BaSe₁₂Sr₃Zr₄ (space group Pm, no. 6); r²SCAN; enthalpy of formation -1.90 eV per atom
AuCd₂GaSe₄ (space group Cm, no. 8); r2SCAN+rVV10; enthalpy of formation -0.49 eV per atom